compound & theory & result \\
\hline
gas-phase reaction HfEt4 + NH3 → HfEt3(NH2) + C2H6 & PBE0-D3(BJ) & imaginary frequency of the transition state (absolute value) 1318 cm^-1; d(N-H) of the breaking bond in the transition state 1.295 Å; d(Hf-C) of the breaking bond in the transition state 2.474 Å; C···H separation in the TS structure for the nascent bond 1.440 Å; Hf···N separation in the TS structure for the nascent bond 2.218 Å \\
gas-phase reaction Ti(OtBu)4 + HF → TiF(OtBu)3 + tBuOH & PBE0-D3(BJ) & imaginary frequency of the transition state (absolute value) 381 cm^-1; d(F-H) of the breaking bond in the transition state 1.136 Å; d(Ti-O) of the breaking bond in the transition state 1.983 Å; O···H separation in the TS structure for the nascent bond 1.193 Å; Ti···F separation in the TS structure for the nascent bond 2.253 Å \\
gas-phase reaction SiMe3(tBu) → SiHMe3 + Me2C=CH2 & PBE0-D3(BJ) & imaginary frequency of the transition state (absolute value) 682 cm^-1; d(C-H) of the breaking bond in the transition state 1.709 Å; d(Si-C) of the breaking bond in the transition state 2.355 Å; Si···H separation in the TS structure for the nascent bond 1.635 Å \\
gas-phase reaction TiCp2Cl2 + H2 → TiCpHCl2 + CpH & PBE0-D3(BJ) & imaginary frequency of the transition state (absolute value) 920 cm^-1; H···H separation in the TS geometry for the bond undergoing cleavage 1.123 Å; d(Ti-C) of the breaking bond in the transition state 2.736 Å; C···H separation in the TS structure for the nascent bond 1.339 Å; Ti···H separation in the TS structure for the nascent bond 1.734 Å \\
gas-phase reaction LuEt3 → LuHEt2 + C2H4 & PBE0-D3(BJ) & imaginary frequency of the transition state (absolute value) 220 cm^-1; d(C-H) of the breaking bond in the transition state 2.057 Å; d(Lu-C) of the breaking bond in the transition state 2.533 Å; Lu···H separation in the TS structure for the nascent bond 1.993 Å \\
gas-phase reaction SiCl3N(C(CH3)(NCH3))(CH3) → CH3NC(CH3)NCH2 + SiHCl3 & PBE0-D3(BJ) & imaginary frequency of the transition state (magnitude) 503 cm^-1; C–H distance in the transition state, breaking bond 1.704 Å; Si–N distance in the transition state, breaking bond 2.957 Å; TS Si···H distance (bond formation) 1.539 Å \\
gas-phase reaction Pb(NEt2)2 → PbH(NEt2) + EtN=CHMe & PBE0-D3(BJ) & imaginary frequency of the transition state (absolute value) 730 cm^-1; d(C-H) of the breaking bond in the transition state 1.753 Å; d(Pb-N) of the breaking bond in the transition state 2.386 Å; Pb···H separation in the TS structure for the nascent bond 1.977 Å \\
the gas-phase reaction AlMe2(vinyl) → AlHMe2 + C2H2 & PBE0-D3(BJ) & imaginary frequency of the transition state (absolute value) 619 cm^-1; d(C-H) of the breaking bond in the transition state 1.892 Å; d(Al-C) of the breaking bond in the transition state 2.152 Å; Al···H separation in the TS structure for the nascent bond 1.648 Å \\
gas-phase reaction BiH2(NiPr2) → BiH2(NHiPr) + propene & PBE0-D3(BJ) & imaginary frequency of the transition state (absolute value) 1329 cm^-1; d(C-H) of the breaking bond in the transition state 1.622 Å; d(N-C) of the breaking bond in the transition state 1.598 Å; N···H separation in the TS structure for the nascent bond 1.172 Å \\
gas-phase reaction GeCl3(OiPr) → GeCl3(OH) + propene & PBE0-D3(BJ) & imaginary frequency of the transition state (absolute value) 1243 cm^-1; d(C-H) of the breaking bond in the transition state 1.242 Å; d(O-C) of the breaking bond in the transition state 2.183 Å; O···H separation in the TS structure for the nascent bond 1.458 Å \\
the gas-phase reaction BiCl3 + H2O → BiCl2(OH) + HCl & PBE0-D3(BJ) & imaginary frequency of the transition state (absolute value) 300 cm^-1; d(O-H) of the breaking bond in the transition state 1.367 Å; d(Bi-Cl) of the breaking bond in the transition state 3.118 Å; Cl···H separation in the TS structure for the nascent bond 1.431 Å; Bi···O separation in the TS structure for the nascent bond 2.125 Å \\
gas-phase reaction Pb(OiPr)4 → Pb(OH)(OiPr)3 + propene & ωB97M-V & imaginary frequency of the transition state (absolute value) 1820 cm^-1; d(C-H) of the breaking bond in the transition state 1.344 Å; d(O-C) of the breaking bond in the transition state 1.980 Å; O···H separation in the TS structure for the nascent bond 1.303 Å \\
gas-phase reaction InEt3 + H2S → InEt2(SH) + C2H6 & PBE0-D3(BJ) & imaginary frequency of the transition state (absolute value) 983 cm^-1; d(S-H) of the breaking bond in the transition state 1.561 Å; d(In-C) of the breaking bond in the transition state 2.368 Å; C···H separation in the TS structure for the nascent bond 1.592 Å; In···S separation in the TS structure for the nascent bond 2.750 Å \\
gas-phase reaction TeH(SMe) → Te + MeSH & PBE0-D3(BJ) & imaginary frequency of the transition state (absolute value) 902 cm^-1; d(Te-H) of the breaking bond in the transition state 1.834 Å; d(Te-S) of the breaking bond in the transition state 2.498 Å; S···H separation in the TS structure for the nascent bond 1.624 Å \\
gas-phase reaction Sn(iBu)Cl3 → SnHCl3 + Me2C=CH2 & PBE0-D3(BJ) & imaginary frequency of the transition state (absolute value) 798 cm^-1; d(C-H) of the breaking bond in the transition state 1.844 Å; d(Sn-C) of the breaking bond in the transition state 2.227 Å; Sn···H separation in the TS structure for the nascent bond 1.843 Å \\
gas-phase reaction SnMe3(tBu) → SnHMe3 + Me2C=CH2 & PBE0-D3(BJ) & imaginary frequency of the transition state (absolute value) 867 cm^-1; d(C-H) of the breaking bond in the transition state 1.788 Å; d(Sn-C) of the breaking bond in the transition state 2.490 Å; Sn···H separation in the TS structure for the nascent bond 1.967 Å \\
gas-phase reaction NbF5 + H2 → NbHF4 + HF & PBE0-D3(BJ) & imaginary frequency of the transition state (absolute value) 791 cm^-1; H···H separation in the TS geometry for the bond undergoing cleavage 1.041 Å; d(Nb-F) of the breaking bond in the transition state 2.162 Å; F···H separation in the TS structure for the nascent bond 1.132 Å; Nb···H separation in the TS structure for the nascent bond 1.914 Å \\
the gas-phase reaction WO2Br2 + NH3 → WO2Br(NH2) + HBr & PBE0-D3(BJ) & imaginary frequency of the transition state (absolute value) 591 cm^-1; d(N-H) of the breaking bond in the transition state 1.389 Å; d(W-Br) of the breaking bond in the transition state 3.462 Å; Br···H separation in the TS structure for the nascent bond 1.611 Å; W···N separation in the TS structure for the nascent bond 2.029 Å \\
the gas-phase reaction SnMe3Et → SnHMe3 + C2H4 & PBE0-D3(BJ) & imaginary frequency of the transition state (absolute value) 887 cm^-1; d(C-H) of the breaking bond in the transition state 1.740 Å; d(Sn-C) of the breaking bond in the transition state 2.520 Å; Sn···H separation in the TS structure for the nascent bond 1.946 Å \\
gas-phase reaction P(OtBu)3 + H2O → P(OH)(OtBu)2 + tBuOH & PBE0-D3(BJ) & imaginary frequency of the transition state (absolute value) 217 cm^-1; d(O-H) of the breaking bond in the transition state 1.484 Å; d(P-O) of the breaking bond in the transition state 2.178 Å; O···H separation in the TS structure for the nascent bond 1.023 Å; P···O separation in the TS structure for the nascent bond 2.067 Å \\
gas-phase reaction Te(OMe)2 → TeH(OMe) + HCHO & PBE0-D3(BJ) & imaginary frequency of the transition state (absolute value) 358 cm^-1; d(C-H) of the breaking bond in the transition state 1.322 Å; d(Te-O) of the breaking bond in the transition state 2.337 Å; Te···H separation in the TS structure for the nascent bond 1.937 Å \\
the gas-phase reaction Li(NEtMe) → LiH + MeN=CHMe & PBE0-D3(BJ) & imaginary frequency of the transition state (absolute value) 237 cm^-1; d(C-H) of the breaking bond in the transition state 2.326 Å; d(Li-N) of the breaking bond in the transition state 1.936 Å; Li···H separation in the TS structure for the nascent bond 1.640 Å \\
gas-phase reaction SiH3(OiPr) → SiH4 + Me2CO & PBE0-D3(BJ) & imaginary frequency of the transition state (absolute value) 746 cm^-1; d(C-H) of the breaking bond in the transition state 1.503 Å; d(Si-O) of the breaking bond in the transition state 2.026 Å; Si···H separation in the TS structure for the nascent bond 1.597 Å \\
the gas-phase reaction BCl2(NEt2) → BHCl2 + EtN=CHMe & PBE0-D3(BJ) & imaginary frequency of the transition state (absolute value) 446 cm^-1; d(C-H) of the breaking bond in the transition state 1.861 Å; d(B-N) of the breaking bond in the transition state 1.615 Å; B···H separation in the TS structure for the nascent bond 1.250 Å \\